Calculated properties

With r²SCAN+rVV10, we obtain for C17H18ClNO (space group P-1) an electron occupation of the 2p subshell per nitrogen atom of 3.3, an occupied N 2p band centre relative to the VBM of -6.26 eV, an electron occupation of the 3p subshell per chlorine atom of 5.1 and an occupied Cl 3p band centre relative to the VBM of -3.48 eV. With r²SCAN+U, we obtain for ZnIn2CrF6 (space group I4/mmm) an electron occupation of the 3d subshell per zinc atom of 10, an occupied Zn 3d band centre relative to the VBM of -6.25 eV, an electron occupation of the 5s subshell per indium atom of 1.8, an occupied In 5s band centre relative to the VBM of -2.83 eV, an electron occupation of the 5p subshell per indium atom of 0.5 and an occupied In 5p band centre relative to the VBM of -5.64 eV. Calculations on alpha-BaZn2As2 (space group Pnma) with r2SCAN yield an electron occupation of the 4p subshell per arsenic atom of 4.8 and an occupied As 4p band centre relative to the VBM of -2.74 eV. With r2SCAN, we obtain for HfSn(BO3)2 (space group R-3) an electron occupation of the 5d subshell per hafnium atom of 1.7, an occupied Hf 5d band centre relative to the VBM of -4.78 eV, an electron occupation of the 5s subshell per tin atom of 1.9, an occupied Sn 5s band centre relative to the VBM of -3.67 eV, an electron occupation of the 5p subshell per tin atom of 0.8 and an occupied Sn 5p band centre relative to the VBM of -4.03 eV.